{"formula": "the aqueous cleavage of the Hf-O bond of Hf(OH)3-OSi(OH)3 (a cluster model of a silicate of Hf) by HF", "case": "3 further explicit waters, etchant at 1 mol/L, a path on which the metal first binds the new group", "xc": "LC-ωPBE-D3(BJ)/SMD//B3LYP-D4", "remark": "this method missed its lab check; the change with temperature is unreliable; the metal has fewer neighbors than in many solids, so may react far more easily than its film; the metal may hold too few waters; ωB97M-V's barriers on metals are below measured ones; forms with a further bridge, which can be much lower, were left out", "log10 of the per-bond transition state theory rate in s⁻¹ at 80 °C in 1 M etchant": 4.2}
{"formula": "oxidation of the Si–Si bond in the silicon cluster model SiH(SiH3)(OH)-SiH3 by ClO⁻ in aqueous solution", "case": "one-step oxidation, [etchant] = 1 M, 3 extra explicit H2O", "xc": "DLPNO-CCSD(T)/CBS//B3LYP-D4 plus ωB97M-V/SMD solvation", "remark": "this method missed its lab check; the change with temperature is unreliable; only the oxidant's O transfer was searched, and its Cl transfer may be much faster", "log10 of the per-bond transition state theory rate in s⁻¹ at 80 °C in 1 M etchant": 5.0}
{"formula": "Mo–N bond cleavage in MoO2(OH)-NHMoO2OH (a cluster model of an oxidized molybdenum nitride surface) by HF in aqueous solution", "case": "3 additional explicit water molecules, 1 M etchant, pathway in which the metal first binds the incoming group", "xc": "r2SCAN-D4/SMD//B3LYP-D4", "remark": "this method missed its lab check; the change with temperature is unreliable; the metal has fewer neighbors than in many solids, so may react far more easily than its film; the metal may hold too few waters; ωB97M-V's barriers on metals are below measured ones; forms with a further bridge, which can be much lower, were left out", "log10 of the per-bond transition state theory rate in s⁻¹ at 80 °C in 1 M etchant": 11.1}
{"formula": "aqueous cleavage of the Si-O bond of Si(OH)-O at a corner of the cube Si8O12, whose other corners bear H (a cluster model of SiO2) by HF2⁻", "case": "extra explicit waters: 3, etchant: 1 M, mechanism: associative", "xc": "PBE0-D3(BJ)/SMD//B3LYP-D4", "remark": "this method missed its lab check; the change with temperature is unreliable", "log10 of the per-bond transition state theory rate in s⁻¹ at 80 °C in 1 M etchant": 2.4}
{"formula": "the aqueous oxidation of the Ge-H bond of GeH(GeH3)2-H (a cluster model of germanium) by Cl2", "case": "3 further explicit waters, etchant at 1 mol/L, one-step oxidation", "xc": "PBE0-D3(BJ)/SMD//B3LYP-D4", "remark": "this method missed its lab check; the change with temperature is unreliable; rough, as its top isn't a saddle; ωB97M-V's barriers for Ge and SiGe are far above those from measured etch rates", "log10 of the per-bond transition state theory rate in s⁻¹ at 80 °C in 1 M etchant": 8.0}
{"formula": "reaction in which OH⁻ cleaves the Ge–N bond of GeF3-NHGe(OH)3, a model fragment of an oxidised germanium nitride surface, in an aqueous medium", "case": "extra explicit waters: 3, etchant: 1 M, mechanism: associative", "xc": "LC-ωPBE-D3(BJ)/SMD//B3LYP-D4", "remark": "this method missed its lab check; the change with temperature is unreliable", "log10 of the per-bond transition state theory rate in s⁻¹ at 80 °C in 1 M etchant": 6.4}
{"formula": "aqueous cleavage of the Hf-O bond of Hf(OH)3-OZr(OH)3 (a cluster model of doped or mixed HfO2) by water", "case": "3 extra explicit H2O, pure water, hydrolysis reaction", "xc": "ωB97M-V/C-PCM//B3LYP-D4", "remark": "this method missed its lab check; the change with temperature is unreliable; the metal has fewer neighbors than in many solids, so may react far more easily than its film; the metal may hold too few waters; ωB97M-V's barriers on metals are below measured ones; forms with a further bridge, which can be much lower, were left out", "log₁₀(k_TST/s⁻¹) per bond (pure H₂O, 80 °C)": 4.1, "log₁₀(k_TST/s⁻¹) per bond (pure H₂O, 160 °C)": 5.6}
{"formula": "breaking of the Ta-O bond in a cluster model of Ta2O5, TaO(OH)2-OTaO(OH)2, on reaction with H3PO4 in the aqueous phase", "case": "etchant at 1 mol/L, no additional explicit waters, path with prior binding of the new group to the metal", "xc": "r2SCAN-D4/SMD//B3LYP-D4", "remark": "this method missed its lab check; the change with temperature is unreliable; the metal has fewer neighbors than in many solids, so may react far more easily than its film; the metal may hold too few waters; ωB97M-V's barriers on metals are below measured ones; forms with a further bridge, which can be much lower, were left out", "log10 of the per-bond transition state theory rate in s⁻¹ at 80 °C in 1 M etchant": 3.5, "log10 of the per-bond transition state theory rate in s⁻¹ at 160 °C in 1 M etchant": 5.0}
{"formula": "Si-N bond breaking by H2O (aqueous, Si3N4 cluster model Si(NH2)2(OH)-NHSiH3)", "case": "1 M etchant, no further explicit water, associative path", "xc": "DLPNO-CCSD(T)/CBS//B3LYP-D4 plus ωB97M-V/SMD solvation", "remark": "this method missed its lab check; the change with temperature is unreliable; probably overstates the barrier, as another protonated group would leave first; ωB97M-V's Si-N barriers are far below those from measured etch rates", "log₁₀(k_TST/s⁻¹) per bond (pure H₂O, 80 °C)": -3.1, "log₁₀(k_TST/s⁻¹) per bond (pure H₂O, 160 °C)": -1.0}
{"formula": "breaking of the silicon-silicon bond in Si(SiH3)2(OH)-SiH3 (a molecular model of silicon) by NH3 under aqueous conditions", "case": "extra explicit waters: 3, etchant: 1 M, mechanism: associative", "xc": "PBE0-D3(BJ)/SMD//B3LYP-D4", "remark": "this method missed its lab check; the change with temperature is unreliable; rough, as its top isn't a saddle", "log10 of the per-bond transition state theory rate in s⁻¹ at 80 °C in 1 M etchant": -6.1}
{"formula": "breaking of the Zn-S bond in a cluster model of ZnS, Zn(OH)(H2O)2-SH, on reaction with H3PO4 in the aqueous phase", "case": "3 additional explicit water molecules, 1 M etchant, pathway in which the metal first binds the incoming group", "xc": "PBE0-D3(BJ)/SMD//B3LYP-D4", "remark": "this method missed its lab check; the change with temperature is unreliable; the metal has fewer neighbors than in many solids, so may react far more easily than its film; the metal may hold too few waters; ωB97M-V's barriers on metals are below measured ones", "log10 of the per-bond transition state theory rate in s⁻¹ at 80 °C in 1 M etchant": 4.1, "log10 of the per-bond transition state theory rate in s⁻¹ at 160 °C in 1 M etchant": 6.0}
{"formula": "breaking of the Hf-O bond in a cluster model of HfO2, HfF3-OHf(OH)3, on reaction with H3PO4 in the aqueous phase", "case": "3 additional explicit water molecules, 1 M etchant, pathway in which the metal first binds the incoming group", "xc": "ωB97M-V/C-PCM//B3LYP-D4", "remark": "this method missed its lab check; the change with temperature is unreliable; the metal has fewer neighbors than in many solids, so may react far more easily than its film; the metal may hold too few waters; ωB97M-V's barriers on metals are below measured ones; forms with a further bridge, which can be much lower, were left out", "log10 of the per-bond transition state theory rate in s⁻¹ at 80 °C in 1 M etchant": 3.5, "log10 of the per-bond transition state theory rate in s⁻¹ at 160 °C in 1 M etchant": 5.1}